We ran r2SCAN on an O atom (neighbours Ga at 1.81 Å (which has 4 O), Ga at 1.84 Å (4 O), Zn at 2.04 Å (4 O)) in amorphous Ga-Zn oxide (Ga:Zn = 2:1) (defect-free, quenched sample 1) (remark: not checked against measurements; a learned potential made the glass) and found that its initial-state O 1s binding-energy shift (relative to its element's mean in the defect-free film) is 0.11 eV.
When an ordered alloy with Sc substituting for 1 of 8 Al atoms in AlN in No. 186 (wurtzite structure, neutral Al7ScN8 cell of symmetry P3m1, in tension along [0001], other stresses relaxed) is calculated with r2SCAN, the transverse strain (along [2-1-10], at 1% tensile strain) is -0.2 %, the transverse strain (along [2-1-10], at 2.5% tensile strain) is -0.5 %, the transverse strain (along [2-1-10], at 5% tensile strain) is -1.0 %, the transverse strain (along [2-1-10], at 7.5% tensile strain) is -1.4 %, the transverse strain (along [2-1-10], at 10% tensile strain) is -1.6 % and the transverse strain (along [2-1-10], at 12.5% tensile strain) is -1.8 %.
We ran RPBE//rev-vdW-DF2 on the reaction NH3* + F* → NH2* + HF* on Ru(0001) precovered with 5.9 N per nm² (1.02 nm² cell) and found that its activation barrier from the separately adsorbed reactants is 1.25 eV, its reverse activation barrier from the separately adsorbed products is 0.51 eV and its energy of the transition state less that on the clean surface, both relative to the gas is 0.38 eV.
We ran r2SCAN on an O atom (bonded to 1 Ga and 2 Zn; 2.51 Å from the defect) at an O vacancy (charge +2; the missing O was bonded to 1 In and 3 Zn; nearest metals Zn at 2.2 Å, In at 2.4 Å, Zn at 2.8 Å, Ga at 3.0 Å and Zn at 3.0 Å) in amorphous multicomponent oxide with In, Ga and Zn cations in a mole ratio of 1:3:6 (remark: not checked against measurements; a learned potential made the glass; without the cell's charged background, about 0.2 eV higher per unit of positive charge; with the core hole its sign may differ) and found that its initial-state O 1s binding-energy shift (relative to its element's mean in the defect-free film) is -0.04 eV and its initial-state O 1s binding-energy shift (relative to the same atom without the defect) is 0.14 eV.
We ran harmonic transition-state theory on RPBE//rev-vdW-DF2 on Ti(NH₃)I(a) → TiI(a) + NH₃(a), TiN(100), N/Ti termination and found that its log10 of the forward rate constant in s⁻¹ (200 °C) is 6.3, its log10 of the forward rate constant in s⁻¹ (300 °C) is 7.4, its log10 of the forward rate constant in s⁻¹ (400 °C) is 8.1 and its log10 of the backward rate constant in s⁻¹ (300 °C, per site at unit coverages) is 10.9.
When a free-standing (110) slab of tetragonal (P42/nmc) HfO₂ with 6 cation layers (indexed on a 3.6 × 3.6 × 5.2 Å cell, 1×2 cell, bare, held to its symmetry) is calculated with r²SCAN+rVV10 (remark: not checked against measurements; keeps its phase only while its symmetry is held), the surface energy (mean of both faces) is 2.20 J/m², the energy relative to the bulk monoclinic (P21/c) phase is 724.0 meV per cation, the energy above the lowest structure found for this film is 126 meV per cation and the magnitude of the difference between its faces' vacuum levels is 0.00 eV.
We ran PBEsol + Boltzmann transport on full-Heusler InNi₂Sc (remark: the same calculation in r2SCAN missed its lab check) and found that its phonon-limited resistivity at 295 K is 13.9 μΩ cm, its phonon-limited resistivity at 373 K is 17.8 μΩ cm and its phonon-limited resistivity at 673 K is 32.6 μΩ cm.
When the Si(GeH₃)(OH)₂-GeH₃ + HF₂⁻ + NH₄⁺ reaction (aqueous, Si-Ge cleavage, SiGe cluster model) (3 further explicit waters, etchant at 1 mol/L, its parts already together, associative path) is calculated with r²SCAN-D4/SMD//B3LYP-D4 (remark: this method missed its lab check), the Gibbs energy of the product complex relative to the separated reactants (25 °C) is -89.1 kJ/mol.
We ran PBE0-D3(BJ) on r²SCAN+rVV10 geometries on one NH3 molecule in a-SiN:H with 20 at.% H (Si₄₄N₆₂H₂₆ model) (at one cell's lowest site, centred 2.24 Å from the nearest atom of the undisturbed glass, closest contact N to Si 1.83 Å) (remark: not checked against measurements; the glass is a bond-switching model; bonds of the glass change; for the intact gas, which may also react with the glass) and found that its solution energy (from the free gas, negative if bound) is -1.18 eV.
We ran r2SCAN on the Σ11 (7 7 10)/(1 1 14)[1-10] asymmetric tilt grain boundary in bcc Ta (remark: not checked against measurements) and found that its work of cleaving the perfect crystal on the boundary's planes is 5.75 J/m².
When BiCu in No. 51 (r2SCAN structure, axes b < a < c) is calculated with HSE06 + Boltzmann transport with a constant mean free path (remark: the same calculation in r2SCAN missed its lab check; without dispersion, so weakly bound layers or chains may lie too far apart; so anisotropic that a polycrystal's value can lie far from the mean), the ordinary weak-field Hall coefficient at 295 K (negative if electron-like) (field along a) is 2.86 ×10⁻¹⁰ m³/C, the ordinary weak-field Hall coefficient at 295 K (negative if electron-like) (field along b) is -8.13 ×10⁻¹⁰ m³/C, the ordinary weak-field Hall coefficient at 295 K (negative if electron-like) (field along c) is 1.42 ×10⁻¹⁰ m³/C and the ordinary weak-field Hall coefficient at 295 K (negative if electron-like) (averaged over directions) is -1.29 ×10⁻¹⁰ m³/C.
We ran rev-vdW-DF2 on the ScSi(010) surface reaction cyclo[C(CH₃)(SiH₃)CHCHCHCH](ad) → cyclo[C(CH₃)(SiH₂)CHCHCHCH](ad) + H(ad) (Sc/Si-terminated, axis convention c < a < b) (remark: not checked against measurements; the program warned about an electronic state) and found that its reaction energy (each species adsorbed separately) is -0.12 eV.
We ran CCSD(T)//ωB97X-D3(BJ) on the gas-phase reaction e + RuH₂(CO) → RuH(CO) + H⁺ + 2e (remark: not checked against measurements) and found that its thermochemical threshold energy at 0 K is 16.57 eV.
We ran r2SCAN on a self-supporting film (orientation (101), thickness 3 nm) of Al₂Cu in No. 140 (48 atomic layers, both faces Al-terminated and cut 0.34 Å above the next Cu layer) and found that its relaxed interlayer spacing (layers 1 and 2 from the top) is 0.255 Å, its relaxed interlayer spacing (layers 2 and 3 from the top) is 0.400 Å and its relaxed interlayer spacing (layers 3 and 4 from the top) is 1.152 Å.
We ran PBEsol on the hcp Ru(0001) / 4 atomic planes of CsCl-type RuAl(110) / hcp Ru(0001) junction (listed from the bottom up, matched at 15:8:15 surface cells, strained by up to 2.6%, close-packed rows parallel) (remark: the same calculation in r2SCAN missed its lab check; an idealized interface) and found that its work of adhesion (between the RuAl and the upper Ru) is 4.95 J/m².
We ran LAK on r²SCAN geometries on an O atom (bonded to 2 In and 1 Zn; 2.73 Å from the defect) at an O vacancy holding one H (charge -1; as H on metal; the missing O was bonded to 2 In and 1 Ga; nearest metals Ga at 1.5 Å, In at 1.8 Å, In at 2.3 Å, Zn at 3.1 Å and Zn at 3.2 Å) in a-InGaZnO₄ model prepared by cooling at 3 K/ps (remark: such values missed their lab check; a learned potential made the glass; it may ionize in a larger cell; metals trap two of the electrons, and in HSE06 such forms are almost never as stable as charge +1) and found that its quadrupole coupling C_Q of ¹⁷O is 4.73 MHz.
When the reaction N (adatom) + Sb (top layer) → N (top layer) + Sb (adatom) (an adatom's exchange into the top layer) on clean GaSb (110) facet (1.58 nm² cell) is calculated with transition-state theory on r²SCAN+rVV10 (remark: not checked against measurements; other bonds change too), the log10 of the rate constant of crossing the barrier in s⁻¹ (400 °C) is 8.2, the log10 of the rate constant of crossing the barrier in s⁻¹ (550 °C) is 8.9 and the log10 of the rate constant of crossing the barrier in s⁻¹ (700 °C) is 9.4.
When the reaction cyclo[CH(SiCl3)CHCHCHCH]* → cyclo[CH(SiCl2)CHCHCHCH]* + Cl* on Ru/Si-terminated CsCl-type RuSi(110) is calculated with RPBE//rev-vdW-DF2 (remark: not checked against measurements), the reaction energy (each species adsorbed separately) is -0.05 eV.
We ran optB88-vdW on rev-vdW-DF2 geometries on an ordered monolayer of the amine C10H6F17N (R-NH2 → RNH2*, R = 1H,1H,2H,2H-perfluorodecyl) on bare Mo(110) (2.38 molecules per nm², 1 per cell) (remark: not checked against measurements; noisy by about 0.05 eV) and found that its work function of the uncoated surface is 4.85 eV.
We ran r2SCAN on fluorine interstitial defect in amorphous In-Ga-Zn oxide of metal composition In:Ga:Zn = 1:1:2 (charge -1, as a fluoride ion, with F bonded to Zn at 2.19 Å, In at 2.24 Å, In at 2.24 Å) (remark: a learned potential made the glass) and found that its highest harmonic wavenumber of the defect's atoms, with the host held is 326 cm-1 and its Bader charge of that F is -0.80 e.
We ran PBEsol ΔSCF on r²SCAN+rVV10 geometries on a C atom (in C2H5; bonded to 2 H and C, and to Si of the surface) of reacted C2H4 (turned into C2H5 (with H from the slab, on Si)) on silicon (100) surface in the 2×1 reconstruction with one hydrogen atom bonded to each dimer atom (coverage 0.85 per nm²) (remark: not checked against measurements; other products may be lower) and found that its core-level C 1s binding-energy shift (relative to C bonded to 2 H and C in gaseous C2H4) is -2.10 eV.
We ran ωB97M-V//r²SCAN+rVV10 on pyridine adsorbed on fluorinated β-Ga2O3(010), with 2.9 terminal F and 8.7 bridging F per nm² (coverage 0.73 per nm², intact) (remark: not checked against measurements; the surface is metastable, as it has a lower form) and found that its adsorption energy (negative if bound) is -2.12 eV.
When half-Heusler SnCuMg (r2SCAN structure) is calculated with r²SCAN with spin–orbit coupling, the ballistic conductance per area (across the (001) plane) is 0.685 ×10¹⁵ S/m², the ballistic conductance per area (across the (110) plane) is 0.675 ×10¹⁵ S/m² and the ballistic conductance per area (across the (111) plane) is 0.703 ×10¹⁵ S/m².
We ran r²SCAN-D4//PBE0-D3(BJ) on the gas-phase reaction SiH3(OMe) → SiH2 + MeOH (remark: not checked against measurements) and found that its reaction enthalpy at 298 K is 331.2 kJ/mol.
When a rutile-based superlattice of TiO₂ and ZrO₂ layered parallel to the (100) plane (2 and 1 cation planes in turn, stress-free, space group Pnn2, the ideal rutile cell's axes) is calculated with PBEsol on r²SCAN+rVV10 geometries (remark: not checked against measurements; the rutile cell can't hold a distortion that may lower it), the mean Born effective charge of O along a is -2.97 e, the mean Born effective charge of O along b is -2.99 e and the mean Born effective charge of O along c is -3.26 e.
We ran r²SCAN with HSE06 band edges on an Ir substitutional on Ti in rutile TiO₂ in No. 136 (remark: such peaks were too low in GaN) and found that its emission peak if radiative (hole capture at charge -1) is 1.29 eV.
When the sublimation Hf2(C6H15NSi)2(NMe2)4(s) → Hf2(C6H15NSi)2(NMe2)4(g) (C6H15NSi has SMILES CC(C)(C)[Si](C)(C)[N-2]) (molecular crystal, space group P21/c, 2 formula units per primitive cell) is calculated with r²SCAN-D4//rev-vdW-DF2 (remark: the same calculation in rev-vdW-DF2 missed its lab check on differences between like compounds), the static sublimation energy (no vibrations) is 136.5 kJ/mol, the sublimation enthalpy at 298 K (estimated as the static energy minus 2RT) is 131.5 kJ/mol and the D4 dispersion part of the static sublimation energy is 97.1 kJ/mol.
We ran r²SCAN+rVV10 on adsorbed HBr on TMS-capped α-cristobalite SiO₂(101), 2.4 O-TMS/nm² and 2.4 OH/nm² (coverage 0.61 per nm², intact) (remark: one of several forms of this termination) and found that its shortest hydrogen bond (Br-H···O, from the adsorbate's H to the acceptor) is 1.77 Å and its largest change in Br-H bond length on adsorption is 0.036 Å.
We ran r²SCAN ΔSCF on r²SCAN+rVV10 geometries on an N atom (bonded to 2 C, and to Ga of the surface) of intact adsorbed pyridine on bare GaAs(110) (coverage 0.74 per nm²) (remark: its lab check passed, but had no case like this; less sure, as electrons probably drifted into a level that the hole pulls down) and found that its core-level N 1s binding energy (from the vacuum level of the adsorbate-free surface, calibrated to one measured line) is 404.81 eV.
When Al(CH3)2Cl adsorbed on Al-terminated γ-TiAl(110) precovered with 8.8 Cl per nm² (1.37 nm² cell) is calculated with rev-vdW-DF2 (remark: the surface itself rearranges; the layer rearranges into a lower form than its reference; an adsorbed state may be short-lived; the search may have missed a lower arrangement of the layer; may include a further rebuilding of the surface; the layer is metastable), the net Bader charge on the adsorbate is 0.01 e, the work function change on adsorption is 0.11 eV and the highest harmonic wavenumber of the adsorbate is 3023 cm-1.
We ran optB88-vdW//rev-vdW-DF2 on Al(CH₃CH(CH₂)CH₃)2I* on Al₃Sc(111) with mixed Al/Sc termination (remark: the same calculation in rev-vdW-DF2 missed its lab check on binding energies; an adsorbate has partly split; some starts fell apart, so it may be short-lived) and found that its harmonic free energy of adsorption at 10 Pa (200 °C) is -0.65 eV, its harmonic free energy of adsorption at 10 Pa (300 °C) is -0.35 eV and its harmonic free energy of adsorption at 10 Pa (400 °C) is -0.05 eV.
When polar Pca2₁ Hf₀.₅Zr₀.₅O₂ containing Mg on 6.25% of cation sites together with compensating O-site vacancies on 3.12% of O sites ((111) film at 0% biaxial strain, one quasi-random Hf15Zr15Mg2O62 cell, single domain, axis 1 the long one and 3 along the polarization as counted from fluorite) is calculated with r²SCAN+rVV10 (remark: not checked against measurements), the elastic constant C44 is 76 GPa, the elastic constant C55 is 78 GPa and the elastic constant C66 is 103 GPa.